Calculated properties

niobium platinum carbide (Nb6PtC4) (space group Cmcm) by r²SCAN -> Fermi-level density of states g(EF) in the presence of SOC 0.42 per eV per atom, cohesive energy Ec including the spin-orbit interaction 7.37 eV per atom
Ta3ReRu intermetallic (space group P4/mmm) by r²SCAN -> optical absorption per unit volume of a small spherical particle in water between 400 and 700 nm 9.4 μm²/μm³, optical absorption per unit volume of a small spherical particle in water between 700 and 1350 nm 4.0 μm²/μm³
niobium vanadium boride (Nb2VB6) (space group P6/mmm) by r²SCAN -> K0 295 GPa
cesium europium tungsten oxide (CsEuW2O8) (space group C2/c) by r²SCAN -> density of states effective mass for electrons 12 m_e, NC (300 K) 1.1e+21 cm^-3, energy difference from the first conduction band to the next with the same spin 0.01 eV, effective mass (holes) 4.6 m_e, valence band DOS mass 3.7 m_e, effective DOS Nv (T = 300 K) 1.8e+20 cm^-3
NiV5(PO4)6 (space group P1) by r2SCAN+U -> net spin moment 0.03 μ_B/atom
SrMn2AsN2 (space group P-1) by r²SCAN -> formation energy per atom -0.61 eV per atom
lithium mercury palladium fluoride (LiHgPdF6) (space group P4_2nm) by r²SCAN -> saturation magnetization 0.098 T
AgIn12Bi3 intermetallic (space group P4/mmm) by r²SCAN -> first-neighbor distance r(Ag–In) 3.14 Å, first-neighbor distance r(In–Bi) 3.14 Å, shortest In–In distance 3.14 Å
La2Au6Al3 (space group R-3c) by r²SCAN -> La 5d contribution to N(EF) in states per eV per La atom 1.17, La 4f contribution to N(EF) in states per eV per La atom 0.11, Au 5d contribution to N(EF) in states per eV per Au atom 0.072, Al 3p contribution to N(EF) in states per eV per Al atom 0.37
rubidium manganese indium iodide (Rb2MnInI6) (space group P-1) by r2SCAN+U+rVV10 -> modulus of the Mn atomic spin moment with SO coupling 4.54 μ_B
Cu3Zn3(AsO4)4 (space group P2_1/c) by r²SCAN -> density of states effective mass for electrons 16 m_e, NC (300 K) 1.7e+21 cm^-3, energy difference from the first conduction band to the next with the same spin 0.00 eV, effective mass (holes) 17 m_e, valence band DOS mass 10 m_e, effective DOS Nv (T = 300 K) 8.3e+20 cm^-3
Mg2AuBi intermetallic (space group P4/mmm) by r²SCAN -> perceptual lightness L* 91, CIE a* 1, color parameter b* 11, chroma in the CIE L*a*b* colour space 11